Simulation summary

Within r2SCAN, monoclinic SmYO2(O2) (Cm, no. 8) is found to have an electron mass (along [10−1]) of 0.64 m_e, an electron mass (along b) of 1.7 m_e and an electron mass (along [101]) of 9.7 m_e.
monoclinic ordered Rb0.5K0.25Na0.25I (P2/m, no. 10) was studied in r2SCAN+rVV10, where its electron mass (at 9° from the normal to the ab plane) equals 0.33 m_e and its electron mass (across that direction) equals 0.34 m_e.
triclinic YZr5O12 (P1, no. 1) was studied in r2SCAN, where its electron mass (at 29° from the normal to the ac plane) equals 2.1 m_e, its electron mass (at 43° from c) equals 34 m_e and its electron mass (at 44° from the normal to the ab plane) equals 38 m_e.
Within r2SCAN+rVV10, monoclinic C16H20Cl2N4O4 (C2, no. 5) is found to have an electron mass (at 14° from the normal to the ab plane) of 1.6 m_e, an electron mass (along b) of 12 m_e and an electron mass (at 14° from a) of 13 m_e.
Within r2SCAN+U, monoclinic ThV2O6 (C2/m, no. 12) is found to have an electron mass (at 15° from [101]) of 3.5 m_e, an electron mass (along b) of 6.3 m_e and an electron mass (at 15° from [10−1]) of 7.7 m_e.
Within r2SCAN+rVV10, triclinic C9H13CuN4S4 (P-1, no. 2) is found to have an electron mass (at 6° from b) of 6.6 m_e and an electron mass (at 12° from [101]) of 27 m_e.
Within r2SCAN+U, monoclinic TlCrMoF6 (C2/c, no. 15) is found to have an electron mass (normal to the bc plane) of 6.2 m_e and an electron mass (along c) of 39 m_e.
monoclinic K2MnP2O7 (P2_1/c, no. 14) was studied in r2SCAN+U, where its electron mass (at 4° from the normal to the ab plane) equals 0.51 m_e, its electron mass (along b) equals 0.52 m_e and its electron mass (at 4° from a) equals 0.53 m_e.
Cs2NaSbF6 (R-3m) was studied in r2SCAN, where its electron mass (in the ab plane) equals 2.3 m_e.
Within r2SCAN, CoAs2 (P21/c) is found to have an electron mass (along c) of 0.57 m_e, an electron mass (normal to the bc plane) of 0.90 m_e and an electron mass (along b) of 2.0 m_e.
tetragonal RbF2 (I4/mmm, no. 139) was studied in r2SCAN, where its electron mass (in the ab plane) equals 22 m_e and its electron mass (along c) equals 6.9 m_e.
Within r2SCAN, trigonal RbIrIO6 (P312, no. 149) is found to have an electron mass (in the ab plane) of 5.0 m_e.
Within r2SCAN, monoclinic RuAsTe (P2_1/c, no. 14) is found to have an electron mass (at 5° from the normal to the bc plane) of 0.82 m_e, an electron mass (along b) of 2.5 m_e and an electron mass (at 5° from c) of 3.1 m_e.
monoclinic MgCd2O3 (Cc, no. 9) was studied in r2SCAN, where its electron mass (at 15° from a) equals 0.22 m_e, its electron mass (along b) equals 0.23 m_e and its electron mass (at 15° from the normal to the ab plane) equals 0.23 m_e.
Ni3(PO4)(P2O7) (P21/c) was studied in r2SCAN+U, where its electron mass (along b) equals 4.8 m_e, its electron mass (at 2° from the normal to the bc plane) equals 13 m_e and its electron mass (at 2° from c) equals 50 m_e.
C7H11O15S2Sc3 (P-1) was studied in r2SCAN+rVV10, where its electron mass (at 4° from the normal to the bc plane) equals 6.9 m_e and its electron mass (at 12° from c) equals 45 m_e.